Computed values

Compound; Space group; Case; Method; Calculated VBM–CBM gap [eV]
TaCo2; Fd-3m; spins alternating (001) planes; r²SCAN; 0.00
calcite-type gallium orthoborate; R-3c; on the lattice of IrBO3; r²SCAN; 4.00